Simulation summary

Formula & Case & Functional & Remark & Result \\
\hline
aqueous cleavage of the Si-N bond of SiCl(OH)2-NHSiH3 (a cluster model of nitride with leftover Cl) by water & in neat water with 3 additional explicit waters, associative route & LC-ωPBE-D3(BJ)/SMD//B3LYP-D4 & this method missed its lab check; in ωB97M-V/SMD it lies below a neighboring minimum, so is no barrier from that side & Gibbs energy of the second transition state relative to the separated reactants (H transfer, 25 °C) 48.1 kJ/mol; Gibbs energy of the third transition state relative to the separated reactants (H transfer, 25 °C) 54.6 kJ/mol \\
neutral aqueous hydrolysis of In(OH)$_{2}$(H$_{2}$O)–PH$_{2}$ (a cluster mimicking InP) at the In–P bond & pure-water hydrolysis, 3 explicit water molecules added & ωB97M-V/C-PCM//B3LYP-D4 & this method missed its lab check; no saddle was found, so a constrained structure stands in for it; includes the metal's uptake of water; the metal may hold too few waters & Gibbs energy of the second transition state relative to the separated reactants (In-P breaks, 25 °C) 109.5 kJ/mol \\
neutral aqueous hydrolysis of Si(OSiH$_{3}$)$_{2}$(OH)–OSiH$_{3}$ (a cluster mimicking SiO$_{2}$) at the Si–O bond & in neat water with 3 additional explicit waters, associative route & r²SCAN-D4/SMD//B3LYP-D4 & this method missed its lab check; in ωB97M-V/SMD it lies below a neighboring minimum, so is no barrier from that side & Gibbs energy of the second transition state relative to the separated reactants (H transfer, 25 °C) 65.0 kJ/mol; Gibbs energy of the third transition state relative to the separated reactants (H transfer, 25 °C) 62.1 kJ/mol \\
the aqueous cleavage of the Si-O bond of Si-OH at a corner of the cube Si8O12, whose other corners bear H (a cluster model of SiO2) by HF with H3O⁺ & 3 further explicit waters, etchant at 1 mol/L, its parts already together, associative path & ωB97M-V/C-PCM//B3LYP-D4 & this method missed its lab check; in ωB97M-V/SMD it lies below a neighboring minimum, so is no barrier from that side & Gibbs energy of the second transition state relative to the separated reactants (H transfer, 25 °C) 49.4 kJ/mol \\
scission by HF(aq) with CH3COOH(aq) of the Si–N bond in the Si(NH$_{2}$)$_{3}$-NH$_{2}$ cluster model of SiN_x & 3 additional explicit water molecules, 1 M preassociated etchant, associative pathway & PBE0-D3(BJ)/SMD//B3LYP-D4 & this method missed its lab check; in ωB97M-V/SMD it lies below a neighboring minimum, so is no barrier from that side & Gibbs energy of the second transition state relative to the separated reactants (H transfer, 25 °C) -58.9 kJ/mol; Gibbs energy of the third transition state relative to the separated reactants (Si-O forms, 25 °C) -40.7 kJ/mol; Gibbs energy of the fourth transition state relative to the separated reactants (H transfer, 25 °C) -53.9 kJ/mol \\